formula	symmetry	theory	result
CaNiCu	Cm	r2SCAN	bulk elastic modulus 78 GPa
ScZrSi2	Amm2, No. 38	r2SCAN	CIELAB lightness L* 73; CIELAB a* 1; b* -2; colour coordinate C* (CIELAB) 2
MgV4O4(PO4)4	P-1, No. 2	r2SCAN+U	magnetization 0.072 T
Fe6RhPd	Cmmm	r2SCAN	orbital-resolved DOS at EF for Fe 3d (eV⁻¹ per Fe atom) 0.54; orbital-resolved DOS at EF for Rh 4d (eV⁻¹ per Rh atom) 0.31; orbital-resolved DOS at EF for Pd 4d (eV⁻¹ per Pd atom) 0.45
ZrTeSe2	P21/m, No. 11	r2SCAN+rVV10	Bader volume averaged over Zr sites 13.7 Å³; Bader volume averaged over Te sites 34.3 Å³; Bader volume averaged over Se sites 27.5 Å³
Y3Mg	Immm, No. 71	r2SCAN	formation energy from the elements -0.02 eV/atom
Sc3IrIn2Al3	P-62m, No. 189	r2SCAN	In 5p electron count per atom (filled states) 2.6; centroid of the occupied In 5p PDOS (EF = 0) -2.32 eV; Al 3p electron count per atom (filled states) 2.3; centroid of the occupied Al 3p PDOS (EF = 0) -3.26 eV
NbMnRuGa	F-43m, No. 216	r2SCAN	elastic constant C11 211 GPa; elastic constant C12 159 GPa; elastic constant C44 107 GPa
Sr3Ru4Ge4	I-43m, No. 217	r2SCAN	V/N 20.8 Å3/atom
Ca2InSn	Fm-3m, No. 225	r2SCAN	interband part of Im ε(ω) at a photon energy of 0.5 eV 36; interband part of Im ε(ω) at a photon energy of 0.75 eV 24; interband part of Im ε(ω) at a photon energy of 1 eV 18; interband part of Im ε(ω) at a photon energy of 1.25 eV 18; interband part of Im ε(ω) at a photon energy of 1.5 eV 14; interband part of Im ε(ω) at a photon energy of 2 eV 9.4
FeF6	C2/c	r2SCAN+U+rVV10	effective mass of holes in the b direction 25 mₑ; m*h,∥c 39 mₑ
Zr5InPb3	P63/mcm	r2SCAN	absorption cross section per unit volume of a small sphere in water from 400 to 700 nm 13 μm²/μm³; absorption cross section per unit volume of a small sphere in water from 700 to 1350 nm 4.9 μm²/μm³